Simulation summary

diamond cubic silicon in #227, point defect Ru_i, charge -1, spin 1/2, about D2d symmetry, nucleus: Si with 4 Si at 2.35 to 2.38 Å and 1 Ru at 2.68 Å, 2.68 Å from the atom with the most spin, mean of 2 alike | HSE06 | net spin on the atom (in its Voronoi cell) -0.004 electrons | net s spin on the atom (in its PAW sphere) 0.001 electrons | net p spin on the atom (in its PAW sphere) -0.002 electrons